## (-111) facet of monoclinic HfO2 bearing 2.3 terminal and 6.9 bridging chlorine atoms per square nanometer, reaction Ru(dmbd)(CO)3 → Ru(dmbd)(CO)2* + CO (Ru(dmbd)(CO)3 = tricarbonyl(2,3-dimethylbutadiene)ruthenium), surface cell area 1.31 nm²
HSE06-D3(BJ)//r²SCAN+rVV10 results
remark: not checked against measurements; includes the strain of a crowded layer
reaction energy (from the separated reactants to the adsorbed products): 0.60 eV
reaction energy (from the separated reactants to the separated products): 0.81 eV
desorption energy of the gaseous product: 0.22 eV

## bare tungsten(110), reaction [C6H5FN]* + MoCl5 → Cl* + [C6H5FN]MoCl4* at a full inhibitor layer of FC6H4NH2 (bound by FC6H4NH2 → C6H5NF* + ½ H2; 2.7 per nm²), surface cell area 1.48 nm²
rev-vdW-DF2//r²SCAN+rVV10 results
remark: not checked against measurements
reaction energy (from the separated reactants to the adsorbed products): -1.53 eV

## bare ruthenium(0001), reaction imidazole → N2C3H3* + H* (by N-H scission), surface cell area 1.01 nm²
RPBE//r²SCAN+rVV10 results
remark: not checked against measurements
reaction energy (from the separated reactants to the adsorbed products): -0.49 eV

## W native oxide, modeled as a-WO3 with 4.1 OH/nm², reaction O-H* + Hf(NMe2)4 → O-Hf(NMe2)3* + HNMe2 (Hf(NMe2)4 = tetrakis(dimethylamido)hafnium) at a full inhibitor layer of 3-hexyne (bound by hexyne + H* → C6H11*; 2.7 per nm²), surface cell area 1.46 nm²
HSE06-D3(BJ)//r²SCAN+rVV10 results
remark: not checked against measurements; a surface atom is drawn up, over an unknown barrier; its electronic state is in doubt; may be too low, as electrons probably enter the slab's coarsely sampled conduction band; one patch of a glass that a learned potential made
reaction energy (from the separated reactants to the adsorbed products): 1.08 eV
reaction energy (from the separated reactants to the separated products): 0.47 eV

## 2×1 reconstruction of the Si0.5Ge0.5 (100) surface terminated with one hydrogen per dimerized atom, reaction Si-H* + RuCp2 → Si-Ru(C5H5)* + CpH (with further changes of bonds; RuCp2 = bis(cyclopentadienyl)ruthenium), surface cell area 1.22 nm²
optB88-vdW//r²SCAN+rVV10 results
remark: not checked against measurements; one random arrangement of the alloy; other bonds change too
reaction energy (from the separated reactants to the separated products): 0.19 eV

## model SiOCH: methylated a-SiO2, 2.8 Si-CH3 nm⁻², 1.4 OH nm⁻², reaction O-[C3H9Si]* + Cu(hfac)2 → O-Cu(hfac)* + [C3H9Si]hfac (Cu(hfac)2 = bis(hexafluoroacetylacetonato)copper) at a full inhibitor layer of (dimethylamino)trimethylsilane (bound by SiMe3(NMe2) + H* → SiC3H9* + C2H7N; 0.7 per nm²), surface cell area 1.45 nm²
ωB97M-V//r²SCAN+rVV10 results
remark: not checked against measurements; one patch of a glass that a learned potential made; the slab may have a lower form
reaction energy (from the separated reactants to the adsorbed products): 0.09 eV
reaction energy (from the separated reactants to the separated products): 1.19 eV

## Si(110), with one H on each top Si atom, reaction Si-H* + MoCl5 → Si-MoCl4* + HCl, 1.25 nm² cell
optB88-vdW//r²SCAN+rVV10 results
remark: not checked against measurements
reaction energy (from the separated reactants to the adsorbed products): 0.43 eV
reaction energy (from the separated reactants to the separated products): 0.66 eV
reaction energy (from the separated reactants to the separated products, with the surface annealed): 0.34 eV
desorption energy of the gaseous product: 0.23 eV

## amorphous Al2O3 with 7.2 F per nm², reaction F* + Hf(NEtMe)4 → NEtMe* + HfF(NEtMe)3 (Hf(NEtMe)4 = tetrakis(ethylmethylamido)hafnium), 2.22 nm² cell
rev-vdW-DF2//r²SCAN+rVV10 results
remark: not checked against measurements; one patch of a glass that a learned potential made; the slab has a lower form
reaction energy (from the separated reactants to the adsorbed products): -1.14 eV
reaction energy (from the separated reactants to the separated products): -0.28 eV
desorption energy of the gaseous product: 0.86 eV